Simulation summary

RuRhZnSn(110) surface (space group F-43m), 8.7 Å film
functional: HISS+SOC
work function: 4.7 eV

BiGaO3(100) surface (space group Pnma), 8.4 Å film
functional: HSE06 hybrid DFT
ionization energy: 6.2 eV

Nb2PtSi2 (space group P4/mbm), Co dopant on a Pt site (CoPt), 1 in 6
functional: r²SCAN+rVV10
substitution energy: 0.9 eV

FeCo3Si4 (space group R3), Ga dopant on a Si site (GaSi) (next to 6 Co, 1 Fe and 6 Si), 1 in 16
functional: r2SCAN meta-GGA
substitution energy: 0.4 eV

Ti5Pd(110) surface (space group P4/mmm), 8.2 Å film
functional: HSE06 hybrid DFT
work function: 3.8 eV

PdSe (space group R3m), neutral Se-site vacancy (VSe), 30-atom cell
functional: r2SCAN meta-GGA
density of states within about 0.4 eV of the Fermi level: 0.478 states/eV per atom

Pd2Cu2InSn (space group I4mm)
functional: SevenNet-0 (machine-learned potential)
bulk modulus: 103 GPa

Bi2WO6 (space group P42/mnm), neutral interstitial H atom (H_i), 36-atom cell
functional: HLE16
remark: doubtful: differences from other cells or methods may come from unequal k-meshes, smearings or other settings
largest spin moment on one atom: 0.420 μB

La4AgAl(110) surface (space group P4/mmm), 5.4 Å film
functional: vdW-DF-cx
work function: 2.5 eV

ordered In0.75Al0.25P(11-20) surface (space group R-3m), 7.6 Å film
functional: r2SCAN meta-GGA
surface energy: 0.6 J/m2

In3AlN3P (space group P3m1), Ga dopant on an In site (GaIn) (next to 4 N), 1 in 12
functional: DFT (PBEsol)
substitution energy: -0.8 eV

NbMo2Pt(110) surface (space group Ama2), 6.1 Å film
functional: DFT (PBEsol)
density of states within about 0.2 eV of the Fermi level: 1.014 states/eV per atom